trigonal Ag2TcI6 (space group #162) was studied in r2SCAN+rVV10, where its calculated band gap equals 0.34 eV.
Within r²SCAN, tetragonal thallium indium ditelluride (space group #122) is found to have a density of 6.17 g/cm³ and an energy above competing phases of 79 meV/atom.
Within r²SCAN, monoclinic Ca3Ti2N6 (space group #12) is found to have a net moment of 0.00 μB per atom.
orthorhombic Ba4CoTaO8 (space group #65) was studied in r2SCAN+U, where its largest atomic moment equals 2.96 μB, its magnetisation equals 0.00 T and its lead of parallel spins over the best other order equals -15 meV per magnetic atom.
Within r2SCAN+rVV10, tetragonal CsCuWS4 (space group #82) is found to have a density of 4.61 g/cm³, an energy above competing phases of -16 meV/atom and a cohesive energy of 4.55 eV/atom.
Within r2SCAN+rVV10, rhombohedral La2MgBe2O6 (space group #166) is found to have a density of 5.57 g/cm³, an energy above competing phases of 149 meV/atom and a cohesive energy of 6.39 eV/atom.
Within r2SCAN+D4, SbAs3Se6 (space group P1) is found to have a density of 4.99 g/cm³ and an energy above competing phases of 9 meV/atom.
Within r2SCAN+U, monoclinic Na4CuNi3O8 (space group #12) is found to have a calculated band gap of 0.36 eV.
Y4Fe3C3 (space group P-43n) was studied in r²SCAN, where its largest atomic moment equals 1.85 μB, its magnetisation equals 0.00 T and its size of the spin polarisation at Fermi level equals 0.0 %.
trigonal YbCd2P2 (space group #164) was studied in r²SCAN, where its volume equals 21.8 Å³ per atom.
Within r²SCAN, monoclinic NaEuBO3 (space group #15) is found to have an energy of formation of -2.71 eV per atom.
tetragonal ZnNi2F6 (space group #136) was studied in r²SCAN, where its largest atomic moment equals 1.71 μB, its magnetisation equals 0.00 T and its lead of parallel spins over the best other order equals -19 meV per magnetic atom.
Within GGA-PBE, orthorhombic TbFeSi2 (space group #63) (remark: 4f moments left out) is found to have a net moment of 0.00 μB per atom.
monoclinic NaSrTiRuO6 (space group #12) was studied in r2SCAN+rVV10, where its energy of formation equals -2.48 eV per atom.
orthorhombic lead selenite (space group #40) was studied in GGA-PBE, where its net moment equals 0.00 μB per atom.
orthorhombic ScAlSi (space group #62) was studied in r²SCAN, where its volume equals 17.0 Å³ per atom.
Within r2SCANh, rhombohedral rubidium niobate (space group #160) is found to have an energy of formation of -2.70 eV per atom.
monoclinic Na2CrCl4 (space group #14) was studied in GGA-PBE, where its energy of formation equals -1.47 eV per atom.
orthorhombic Ca2PN3 (space group #36) was studied in GGA-PBE, where its volume equals 14.0 Å³ per atom.
Zr2Ir6B (space group Fm-3m) was studied in r²SCAN, where its bulk modulus equals 291 GPa.
Within HSE, orthorhombic KH2AsO2 (space group #44) is found to have a calculated least direct gap of 5.06 eV, a density of 2.59 g/cm³ and an energy above competing phases of 342 meV/atom.
rhombohedral manganese monochloride (space group #166) was studied in PBE0, where its largest atomic moment equals 4.39 μB, its magnetisation equals 0.00 T and its lead of parallel spins over the best other order equals -331 meV per magnetic atom.
rhombohedral ZnGaAsTe (space group #160) was studied in r2SCAN+rVV10, where its net moment equals 0.00 μB per atom.
BaLaMnO4 (space group P4/nmm) was studied in r2SCAN+U+rVV10, where its net moment equals 0.57 μB per atom.